alpha-aluminum(III) oxide (R-3c), complex of Mg at the Al position and F at the O position (MgAl–FO), defect charge -1, electron spin 1/2, point symmetry ~C1 by PBEsol on HSE06 geometries (remark: this charge is never the stable one) → net spin on all the Al atoms 0.43 electrons, net spin on all the F atoms 0.14 electrons, net spin on all the Mg atoms 0.05 electrons, net spin on all the O atoms 0.38 electrons
Hf adatom on Al(100) by transition-state theory on r2SCAN+rVV10 (remark: this method missed its lab check on barriers; the prefactor is assumed, and may be tenfold off) → rate per path of exchange with a surface atom (25 °C) 1.9e+08 s⁻¹, rate per path of exchange with a surface atom (100 °C) 1.3e+09 s⁻¹, rate per path of exchange with a surface atom (250 °C) 1.1e+10 s⁻¹, rate per path of exchange with a surface atom (400 °C) 3.7e+10 s⁻¹
H-saturated Si(100)-2×1 (two H per dimer, one on each Si), reaction Si-H* + SiH3Me → Si-SiH2Me* + H2 (ligand exchange on a hydrogen-ended surface), simulation cell of area 1.18 nm² by HSE06-D3(BJ)//r2SCAN+rVV10 with a CCSD(T) cluster correction (remark: not checked against measurements; a lower path may exist; a state may be no true minimum) → reverse barrier (from the adsorbed products) 2.72 eV
vanadium(III) nitride (P-6m2), Ag diffusion via vacancies, on the V sublattice, in a pair with one V vacancy by RPBE on r2SCAN geometries (remark: not checked against measurements; a structure wasn't relaxed in its final electronic state) → solute-vacancy binding energy (positive if they attract) 0.40 eV
tantalum in place of an nickel atom in amorphous Ni55W45, site average by PBEsol on r2SCAN geometries (remark: not checked against measurements; a learned potential made the glass; only 1 site gave a value; sites were chosen for an easy hop of the host's atom) → barrier to hop into a neighbouring Ni vacancy 0.09 eV
α-cristobalite SiO2(101) with 4.9 single silanols per nm², reaction O-AlMe2* + glycol → O-AlMe(OCH2CH2OH)* + CH4 (co-reactant's ligand exchange; following O-H* + AlMe3 → O-AlMe2* + CH4; the grafted Al is bonded to one O and one OH of the surface), 1.63 nm² cell by r2SCAN+rVV10 → zero-point correction to the activation barrier (from the adsorbed state) -0.08 eV, zero-point correction to the transition-state energy (relative to the separated reactants) -0.09 eV, zero-point correction to the reaction energy (from the separated reactants to the separated products) -0.04 eV
wz-Zn0.67Mg0.33O with a cation-site Ca concentration of 16.7%, zero external stress, random alloy modelled by one Zn24Mg16Ca8O48 SQS by DFT (LDA) (remark: not checked against measurements) → electromechanical coupling kt² 23.7 %
reaction MoH2Cp2* + H* → MoHCp2* + H2* on Mo/Si-terminated tetragonal MoSi2(110) by rev-vdW-DF2 → Mo-H distance in the transition state (breaking bond) 2.25 Å, H-H distance in the transition state (forming bond) 1.01 Å, magnitude of the transition state's imaginary frequency (rigid slab) 54 cm-1, net Bader charge on the adsorbate in the transition state -0.60 e, zero-point correction to the forward barrier 0.00 eV
the reaction HCOOH* → HCOO* + H* on Ru(10-15) precovered with 5.9 C2H5 per nm², 1.35 nm² cell by rev-vdW-DF2 (remark: this method missed its lab check on clean surfaces' barriers; the layer rearranges into a higher form than its reference, and a lower one may exist; the layer has a lower arrangement that the search missed; the search may have missed a lower arrangement of the layer) → activation barrier from the adsorbed reactant 0.23 eV
gas-phase oxidative addition Ru(acac)2(CO) + HI → RuH(acac)2I(CO), acac: acetylacetonate by PBE0-D3(BJ)//ωB97X-D3(BJ) (remark: the same calculation in ωB97M-V missed its lab check on activation energies) → transition-state enthalpy at 298 K (relative to the separated reactants, singlet path, step 1 of 2) -23.8 kJ/mol
clean Ge(001)-2x1, reaction Si(SiH3)4(g) → Si(SiH3)3* + SiH3* (dissociative adsorption; the two halves go to facing atoms of two dimer rows) at whichever two nearby dimer atoms give the lowest path (bare Ge and bare Ge), surface supercell of 2.56 nm² by r2SCAN+rVV10 → length of the new Si-Ge bond in the product (shorter of two) 2.38 Å, length of the new Si-Ge bond in the product (longer of two) 2.38 Å
monoclinic zirconium(IV) oxide (P21/c), C interstitial (C_i), N↑ − N↓ equivalent to 0 μB at q = +2 and 1 μB at q = +1 by DFT (r2SCAN) (remark: one charge is never the lowest (negative U); the host also self-traps holes; such barriers missed their lab check, and real ones can be far lower) → classical capture barrier from the configuration-coordinate curves (hole capture at charge +1) 0.30 eV, Marcus capture barrier (hole capture at charge +1) 0.45 eV
monoclinic HfO2 (P21/c), Ti on Hf's site next to Zr on Hf's site, charge -1, spin 1/2, about C1 symmetry, nucleus: Hf with 7 O at 2.07 to 2.26 Å, 3.41 Å from the atom with the most spin by PBEsol on HSE06 geometries → net spin on the atom (in its Voronoi cell) 0.009 electrons
substrate-free Hf0.5Zr0.5O2 film 8 cation layers thick, cut parallel to the (011) plane of the non-polar Pbcn crystal, 4.9 x 5.7 x 5.2 Å reference cell for hkl, interleaved Hf and Zr planes, top and bottom surfaces each with 2 H2O adsorbed per 38 Å² cell by LDA on r2SCAN+rVV10 geometries (remark: not checked against measurements; it may have no barrier to the lower form; only metastable) → energy relative to the bulk monoclinic (P21/c) phase and free H2O at 0 K 256.3 meV per cation
zinc-blende InP (F-43m), Cd on In's site, charge -1, atom: In with 4 P at 2.53 to 2.57 Å, 4.2 Å from the defect by DFT (r2SCAN) → Bader charge of In (ground state) 0.82 e, change in the Bader charge of In (from the perfect crystal) 0.00 e
gallium dangling bond back-bonded to three N atoms with an Cl atom added, near the interface of Si3N4 on the polar faces of Al0.25Ga0.75N, cation-polar (0001) Al0.25Ga0.75N/Si3N4 interface #1, site 0.6 Å into Al0.25Ga0.75N by TASK (remark: one site in one model; a metastable level in HSE06; the glass itself may hold the carrier; a lower structure may be missing; the passivant also bonds to other atoms; the carrier is trapped on other atoms nearby; the same calculation in HSE06 missed its lab check) → transition level above valence band of Al0.25Ga0.75N (+1/0) 0.38 eV
polar orthorhombic (Pca21) HfO2 with La on 6.25% of the cation sites and Nb on 6.25% of the cation sites, biaxially strained (+2%) (001) film, single Hf28La2Nb2O64 SQS, coherent polarization reversal by exchange of the polar and nonpolar spacer layers by HSE06 on r2SCAN+rVV10 geometries → computed band gap (at the transition state) 4.72 eV
boron monoarsenide (F-43m), C_As substitutional defect at a 30° Shockley partial with As core, Burgers vector 1/6⟨112⟩, line along ⟨110⟩, glide plane (111), core structure: glide set, with its core atoms paired along the line, one defect per 13.5 Å of line by HSE06 on r2SCAN geometries (remark: the same calculation in r2SCAN missed its lab check in Si; includes the potential of a charged line, which depends on the cell) → binding energy to the dislocation (positive if they attract, Fermi level 0.12 eV above the valence band) 0.89 eV, binding energy to the dislocation (positive if they attract, Fermi level 1.16 eV above the valence band) 0.89 eV
elemental rhodium (Fm-3m), substitutional Hf on the Rh site at the 1/2⟨110⟩ edge dislocation, 1/2⟨110⟩(111) slip system, dislocation line along ⟨112⟩, one defect every 9.3 Å along the dislocation by DFT-PBEsol → distance from Hf to its nearest atom (in the bulk) 2.70 Å, Löwdin charge of Hf (in the bulk) 0.06 e
interstitial H near the interface of pseudomorphic Al0.25Ga0.75As on GaAs(001), 5.6 Å into the Al0.25Ga0.75As from interface 1, bonded to 1 As + 1 Ga at charge +1, bonded to 1 Al at charge -1, Fermi level at the VBM of GaAs, against H2 molecules by hybrid DFT (HSE06) (remark: one site in one model; its depth differs with its charge; not checked against measurements) → formation energy (charge -1) 2.14 eV
MoF6(ads) → MoF5(ads) + F(ads) on Mo(321) at a B precoverage of 16.2 nm⁻², A = 1.11 nm² by harmonic transition-state theory on optB88-vdW//rev-vdW-DF2 (remark: the same calculation in rev-vdW-DF2 missed its lab check on clean surfaces' barriers; the surface itself rearranges; the search may have missed a lower arrangement of the layer; DFT didn't follow the whole path; may be too fast, as any rise to the separated fragments isn't counted) → log10 of the forward rate constant in s⁻¹ (200 °C) 1.1, log10 of the forward rate constant in s⁻¹ (300 °C) 3.0, log10 of the forward rate constant in s⁻¹ (400 °C) 4.3, log10 of the reaction probability per collision from the gas (300 °C) 0.0
one Si atom on free-standing graphene with a divacancy rebuilt as three pentagons and three heptagons, position: landing site by r2SCAN+rVV10 → distance from the sheet's mid-plane 1.74 Å, Bader charge of Si 1.16 e, magnetic moment in the PAW sphere of Si 0.00 μB, shortest distance from the guest Si to the sheet's C 1.96 Å, largest displacement of an atom of the sheet 0.33 Å, net spin moment 0.00 μB
HfH(NH2)* → HfH* + NH2* on Hf/N-terminated HfN(100) by optB88-vdW//rev-vdW-DF2 (remark: this method puts whole depositions too far uphill) → reaction energy (each species adsorbed separately) 1.28 eV
gaseous n-Si4H10, name: tetrasilane by binary-encounter-Bethe (BEB) theory on G0W0 levels//ωB97X-D3(BJ) (remark: this method missed its lab check) → peak total electron-impact ionization cross section 18.4 Å²